DFT results

DFT (PBEsol) run on Zr2NbSi2 (P4/mbm) finished: θD from elastic constants = 532.6 K
MACE-MPA-0 (machine-learned potential) run on Rb4GeO4 (P-1) finished: θD from elastic constants = 179.3 K
DFT (PBEsol) run on Ag2PdCoF6 (P-1) finished: θD from elastic constants = 246.7 K
DFT (PBEsol) run on TiPt2Al (P4/mmm) finished: θD from elastic constants = 328.5 K
PET-OMAD-S (machine-learned potential) run on CsKTe₃ (Cmc2₁) finished: θD from elastic constants = 128.5 K
MACE-MPA-0 (machine-learned potential) run on Ba₂In₃GaO₈ (R3̄m) finished: θD from elastic constants = 275.8 K
PBEsol0 run on Ca₃PbGe₂O₈ (C2) finished: θD from elastic constants = 370.9 K
SevenNet-0 (machine-learned potential) run on LiAlSnSe4 (Imma) finished: θD from elastic constants = 213.8 K
DFT (PBEsol) run on Pd₃Au₃Cu₂ (Immm) finished: θD from elastic constants = 266.8 K
DFT (PBEsol) run on Y₃CuO (Cmcm) finished: θD from elastic constants = 331.0 K
DFT (PBEsol) run on ScGe (P2₁/m) finished: θD from elastic constants = 432.4 K
DFT (PBEsol) run on Ru2PtCuAl2 (Cmmm) finished: θD from elastic constants = 423.7 K